Calculated properties

Within r2SCAN+U, BaMnP2O7 [P21/c] is found to have a hole mass along the b-axis of 42 m_0.

K2BaNp2S7 [I4/mmm] was studied in r2SCAN+rVV10, where its valence-band hole effective mass within the ab plane equals 1.0 m_0.

ordered BaZr0.125Ti0.875O3 [I4mm, No. 107] was studied in DFT (r2SCAN), where its valence-band hole effective mass within the ab plane equals 1.2 m_0.

Na3Sr3SbAs2 [P-62m, No. 189] was studied in r2SCAN+rVV10, where its valence-band hole effective mass within the ab plane equals 2.2 m_0 and its m*_h,∥c equals 0.24 m_0.

Within DFT (r2SCAN), GaPO4 [Cc] is found to have an effective mass of holes at an angle of 5° to [10−1] of 5.6 m_0, a hole mass along the b-axis of 9.9 m_0 and a m_h* (21° from a*) of 16 m_0.

La3AsO3 [C2/m, No. 12] was studied in DFT (r2SCAN), where its hole mass along the b-axis equals 0.18 m_0, its m*_h,∥c equals 8.1 m_0 and its m_h* normal to the bc plane equals 14 m_0.

Within DFT (r2SCAN), RaCm2F8 [C2/m, No. 12] is found to have a hole mass 3° off the a-axis of 12 m_0.

Within DFT (r2SCAN), Ca2CdN2 [I4/mmm] is found to have a valence-band hole effective mass within the ab plane of 0.76 m_0 and a m*_h,∥c of 4.2 m_0.

Within DFT (r2SCAN), Pb2Cu7(AsO4)6 [P-1, No. 2] is found to have an effective mass of holes at an angle of 13° to [101] of 8.7 m_0 and a m_h* (28° from a*) of 18 m_0.

Within DFT (r2SCAN), RbNaNiAs2 [Cmcm, No. 63] is found to have a m*_h,∥c of 0.44 m_0, a hole mass along the b-axis of 6.1 m_0 and a m_h* along a of 13 m_0.

Within DFT (r2SCAN), brizziite (NaSbO3) is found to have a valence-band hole effective mass within the ab plane of 9.2 m_0 and a m*_h,∥c of 12 m_0.

Within r2SCAN+U, MgV4O4(PO4)4 [P-1, No. 2] is found to have an effective mass of holes at an angle of 19° to [11−1] of 2.0 m_0, a hole mass 16° off the a-axis of 2.4 m_0 and an effective mass of holes at an angle of 4° to [111] of 7.7 m_0.

Within r2SCAN+rVV10, Na2LiBiCl6 [R3, No. 146] is found to have a valence-band hole effective mass within the ab plane of 9.1 m_0 and a m*_h,∥c of 5.6 m_0.

VOBr2 [Immm, No. 71] was studied in r2SCAN+U+rVV10, where its m_h* along a equals 0.47 m_0, its hole mass along the b-axis equals 0.56 m_0 and its m*_h,∥c equals 2.9 m_0.

Within DFT (r2SCAN), Dion–Jacobson CsBiNb2O7 is found to have a m*_h,∥c of 4.8 m_0 and a hole mass along the b-axis of 4.9 m_0.

Within r2SCAN+rVV10, AlSiPS [P3m1, No. 156] is found to have a valence-band hole effective mass within the ab plane of 3.4 m_0 and a m*_h,∥c of 0.22 m_0.

Na2YNpTe4 [P2/m] was studied in r2SCAN+rVV10, where its hole mass 8° off the a-axis equals 0.53 m_0, its hole mass along the b-axis equals 1.6 m_0 and its m* of holes at 8° from the normal to (001) equals 3.9 m_0.

Within r2SCAN+U, CsNiScF6 [Imma] is found to have a m_h* along a of 1.9 m_0.

C10H12FNO3 [P21, No. 4] was studied in r2SCAN+rVV10, where its hole mass along the b-axis equals 4.0 m_0 and its m_h* along a equals 21 m_0.

CsTeF5 [Pnma, No. 62] was studied in DFT (r2SCAN), where its hole mass along the b-axis equals 7.8 m_0, its m_h* along a equals 29 m_0 and its m*_h,∥c equals 42 m_0.

LaAl3O6 [C2/c, No. 15] was studied in DFT (r2SCAN), where its hole mass 11° off the a-axis equals 1.8 m_0, its m* of holes at 11° from the normal to (001) equals 2.9 m_0 and its hole mass along the b-axis equals 11 m_0.

Within r2SCAN+rVV10, C15H15NO5 [P-1, No. 2] is found to have a hole effective mass m_h* at 10° from [001] of 3.4 m_0 and a m_h* (10° from a*) of 3.9 m_0.

MnAsO4 [Cmmm, No. 65] was studied in r2SCAN+U, where its hole mass along the b-axis equals 1.4 m_0, its m_h* along a equals 6.9 m_0 and its m*_h,∥c equals 10 m_0.

RbLiRuCl6 [P312, No. 149] was studied in r2SCAN+rVV10, where its valence-band hole effective mass within the ab plane equals 7.9 m_0 and its m*_h,∥c equals 5.7 m_0.

Within r2SCAN+rVV10, LaAmCl4 [C2/c] is found to have a m*_h,∥c of 0.094 m_0 and a m_h* normal to the bc plane of 5.6 m_0.

Within DFT (r2SCAN), BaZrN2 [I-42d] is found to have a valence-band hole effective mass within the ab plane of 0.81 m_0 and a m*_h,∥c of 1.8 m_0.

Within r2SCAN+rVV10, LaAg3(CN)6·3H2O [P63/mcm, No. 193] is found to have a valence-band hole effective mass within the ab plane of 1.4 m_0 and a m*_h,∥c of 12 m_0.

Within r2SCAN+rVV10, C14H14MnN10 [P21/c, No. 14] is found to have a hole mass along the b-axis of 10 m_0 and a m* of holes at 21° from the normal to (001) of 32 m_0.

β-NaOH·4H2O was studied in r2SCAN+rVV10, where its m*_h,∥c equals 14 m_0 and its m_h* along a equals 14 m_0.

RbGdFeO3 [P21/m, No. 11] was studied in r2SCAN+U, where its hole mass along the b-axis equals 2.3 m_0 and its m_h* along a equals 3.6 m_0.

Within r2SCAN+rVV10, C21H16O [P-1, No. 2] is found to have an effective mass of holes at an angle of 21° to [110] of 2.4 m_0, an effective mass of holes at an angle of 22° to [1−1−1] of 7.5 m_0 and an effective mass of holes at an angle of 10° to [1−11] of 8.7 m_0.

SrAl2As2 [P2/m, No. 10] was studied in DFT (r2SCAN), where its hole mass 13° off the a-axis equals 0.25 m_0, its hole mass along the b-axis equals 0.86 m_0 and its m* of holes at 13° from the normal to (001) equals 1.8 m_0.